Simulation summary

Crystal	System	Method	Remark	Result
a-InZnO (In:Zn = 2:1)	In atom (bonded to 5 O and 1 H; to 5 O without the defect; 1.93 Å from the defect) at an O vacancy with one H 2.5 Å away (charge -1; as H on metal; the missing O was bonded to 4 In; the metals nearest to the vacant site are In at 1.6 Å, In at 1.9 Å, In at 2.4 Å, In at 2.6 Å and Zn at 3.6 Å)	LAK on r2SCAN geometries	such values missed their lab check, which had only other elements; a learned potential made the glass; it may ionize in a larger cell; metals trap two of the electrons, and in HSE06 such forms are almost never as stable as charge +1	quadrupole coupling C_Q of ¹¹⁵In 197 MHz
a-InZnO (In:Zn = 5:1)	In atom (bonded to 4 O; 3.32 Å from the defect) at interstitial H (charge +1; as a hydroxyl; nearest metals In at 2.6 Å, In at 2.8 Å, In at 2.9 Å, In at 2.9 Å and In at 3.1 Å)	DFT (r2SCAN)	such values missed their lab check, which had only other elements; a learned potential made the glass	quadrupole coupling C_Q of ¹¹⁵In 185 MHz; field-gradient asymmetry η 0.62